Computed values

Calculations on Cu4 Hf1 Pd1 (space group F-43m) with r2SCAN+SOC yield a density of states within about 0.2 eV of the Fermi level of 0.443 states/eV per atom.
Calculations on Ca1 Mg1 Pt2 Sr1 (space group Imm2) with rev-vdW-DF2 yield a density of states within about 0.2 eV of the Fermi level of 0.417 states/eV per atom.
Calculations on Mn1 Pt5 (space group Cmmm) (under biaxial strain of -1% in the (010) plane) with HISS yield a density of states within about 0.2 eV of the Fermi level of 0.333 states/eV per atom, a spin polarisation near the Fermi level of -4.54 %, a largest spin moment on one atom of 4.414 μB, an energy relative to the unstrained cell of 2.198 meV/atom and a mean in-plane stress, positive in tension of -2.580 GPa.
Calculations on Ni6 Sb1 Ta1 (space group Cmmm) with HSE06 yield a density of states within about 0.2 eV of the Fermi level of 0.359 states/eV per atom.
Calculations on Al2 Ga2 N3 P1 (space group P3m1) (+2.4% uniaxial deformation along [1-100], cell otherwise fixed) with MGGAC yield a density of states within about 0.2 eV of the Fermi level of 0.030 states/eV per atom.
With HSE12s, we obtain for Ag1 Al5 (space group C2/m) a density of states within about 0.2 eV of the Fermi level of 0.367 states/eV per atom.
With r2SCAN+D3(BJ), we obtain for TaAgAl (space group I4mm) (on the lattice of TaPtAl) a density of states within about 0.2 eV of the Fermi level of 0.425 states/eV per atom, a mean Fermi velocity of 4.720 10⁵ m/s, a Drude plasma energy (mean over directions) of 4.306 eV, a Drude plasma energy (in the basal plane) of 4.885 eV, a Drude plasma energy (along c) of 2.810 eV and a resistivity times mean free path, ρλ (mean over directions) of 13.98 10⁻¹⁶ Ω m².
Calculations on Ca4 Pt1 (space group Pm-3m) with LAK yield a density of states within about 0.2 eV of the Fermi level of 0.610 states/eV per atom.
Calculations on InGaAl2N3As (space group Pm) with LDA yield a density of states within about 0.2 eV of the Fermi level of 0.129 states/eV per atom.
Calculations on Heusler Rh$_2$CuSn (space group Fm-3m) with r²SCAN yield a density of states within about 0.2 eV of the Fermi level of 0.383 states/eV per atom, a mean Fermi velocity of 5.392 10⁵ m/s, a Drude plasma energy (mean over directions) of 5.095 eV and a resistivity times mean free path, ρλ (mean over directions) of 13.41 10⁻¹⁶ Ω m².
With HSE12s, we obtain for Ti1 V1 Zr2 (space group F-43m) (lattice parameters set to TiNb$_2$V values) a density of states within about 0.2 eV of the Fermi level of 1.346 states/eV per atom and a mean Fermi velocity of 3.519 10⁵ m/s.
Calculations on PtBiTe (space group Pmn21) (+2.4% uniaxial strain along [001]) with HSE06 yield a density of states within about 0.2 eV of the Fermi level of 0.438 states/eV per atom, an energy relative to the unstrained cell of 4.800 meV/atom and a uniaxial stress, positive in tension of 2.295 GPa.